Calculated properties

ordered W₀.₅Mo₀.₅O₃ (Pm), 2D form, 2 monolayers
functional: HSEsol
calculated bandgap energy: 1.90 eV

Co₂Pd₂Ni₅ (C2/m), (100) slab, 5.1 Å thick
functional: HSE06 hybrid DFT
calculated bandgap energy: 0.00 eV

nickel disulfide (NiS₂), slab cut parallel to the (100) plane, around 9 angstroms thick, outermost sulfur swapped out for oxygen
functional: HSE06 hybrid DFT
WF: 5.63 eV

Ba4AsBr5 (Immm)
functional: HSE03
calculated minimum direct energy gap: 2.113 eV

Co₄Ni (C2/m), (100) slab, 7.1 Å thick
functional: vdW-DF2
magnetic moment per atom: 1.49 μ_B/atom

ordered In₀.₂₅Ga₀.₅Al₀.₂₅P (P3m1)
functional: BLYP+D3(BJ)
remark: doubtful: it includes the strain energy of another functional's geometry
formation enthalpy: -0.44 eV atom⁻¹

Y2AgZn4Al3 (P-4m2), neutral Al vacancy (4-fold site), 30-atom cell
functional: r2SCAN meta-GGA
DOS within ~0.4 eV of E_F: 0.420 states/eV per atom

In4AlP3Sb2 (I-4m2)
functional: r2SCAN meta-GGA
lattice parameter a: 4.307 Å
c-axis length: 30.41 Å